Crystal	Symmetry	Theory	Heat of formation [eV atom⁻¹]
pyrochlore manganese pyroantimonate	-	r2SCAN+U	-1.80
Cs8Co3MnW2Re2N14	P1	r²SCAN	-0.41
ZrW2N4	Pbcn	r²SCAN	-1.13
Al4Ru8Ge3Si3	P4mm, tetragonal	r²SCAN	-0.59
CoTiSi	Pnma, orthorhombic	GGA-PBEsol	-0.88
Sr9Bi3Ir8O36	R3	r²SCAN	-1.63
GaCsTe2	I4/mcm, tetragonal	r2SCAN+rVV10	-0.86
MoAlSi	C2	r²SCAN	-0.38
PaC	Fm-3m	r²SCAN	-0.57
Ti2ReBe	P4/mmm	r²SCAN	-0.33
CdHSF	P6_3mc, hexagonal	r2SCAN+rVV10	-1.09
La5O6	C2/m, monoclinic	r²SCAN	-3.17